According to SOGGA, CdBH5 (C2/c) (-0.5% biaxial strain in the (001) plane) has an electron effective mass of 0.57 m_e.
According to r²SCAN, Pd3In (Pm-3m) (+3.6% biaxial strain in the (110) plane) has a mean density of states in a window of roughly ±0.2 eV centred on E_F of 0.733 states/eV per atom, an average Fermi velocity of 3.823 10⁵ m/s, an energy difference ΔE with respect to the unstrained lattice of 27.11 meV per atom and a direction-averaged in-plane stress σ_ip (positive for tension) of 7.358 GPa.